SnCs₂F₆ (P3̄m1, no. 164) was studied in r²SCAN, where its percentage lattice strain Δa/a at 1% volume dilatation equals 0.24 and its percent expansion of the c axis for 1% volume expansion equals 0.51. Within r²SCAN, In₃Pt₂ (P3̄m1, no. 164) is found to have a percentage lattice strain Δa/a at 1% volume dilatation of 0.35 and a percent expansion of the c axis for 1% volume expansion of 0.30. wurtzite MgSe was studied in r²SCAN+rVV10, where its percentage lattice strain Δa/a at 1% volume dilatation equals 0.33 and its percent expansion of the c axis for 1% volume expansion equals 0.34. Within r²SCAN, InBa₂O₃Br (P4/nmm, no. 129) is found to have a percentage lattice strain Δa/a at 1% volume dilatation of 0.15 and a percent expansion of the c axis for 1% volume expansion of 0.70.